formula; case; method; remark; result
non-crystalline SiO2 with 4.1 surface OH groups per square nanometer; "reaction O-H* + Ru(dmbd)(CO)3 → O-Ru(CO)3(dmbd·H)* (Ru(dmbd)(CO)3 = tricarbonyl(2,3-dimethylbutadiene)ruthenium) at a full inhibitor layer of bis(dimethylamino)dimethylsilane (bound by SiMe2(NMe2)2 + H* → SiC4H12N* + C2H7N; 2.1 per nm²), less one molecule per cell,, 1.45 nm² cell"; rev-vdW-DF2//r²SCAN+rVV10; "not checked against measurements; one patch of a glass that a learned potential made; the reference layer relaxed to a lower form; the slab has a lower form"; "transition-state energy (relative to the separated reactants) 1.64 eV; activation barrier (from the adsorbed state) 2.19 eV; reaction energy (from the separated reactants to the adsorbed products) -0.08 eV"
O2 as a molecular interstitial in an amorphous InGaZnO4 model obtained by cooling at 3 K ps⁻¹; charge -2, as a peroxide ion, with O bonded to Zn at 2.01 Å, Ga at 2.02 Å, and O bonded to In at 2.18 Å, In at 2.22 Å; r2SCAN; a learned potential made the glass; "O-O bond length 1.460 Å; highest harmonic wavenumber of the defect's atoms, with the host held 900 cm-1; mean Bader charge of that O -0.70 e"
HCOOH* → HCOO* + H* on Ru(0001) already carrying 9.8 × 10¹⁴ CO/cm²; 1.02 nm² cell; harmonic transition-state theory on RPBE//rev-vdW-DF2; any barrier to entering the layer is left out; log10 of the reaction probability per collision from the gas (300 °C, if the layer doesn't block it) -11.6